[r2SCAN+U] Lu24Cu23AlO72 (P-1): crystallographic density Dx = 8.75 g cm⁻³, energy relative to competing phases = 75 meV atom⁻¹